DFT results

We ran SevenNet-l3i5 (machine-learned potential) on P4 Sc5 Se1 [#71] and found that its V/N is 19.2 Å3/atom.
We ran PBEsol on C4 Ge5 Si7 [#6] (P = 5 GPa) and found that its V/N is 14.8 Å3/atom.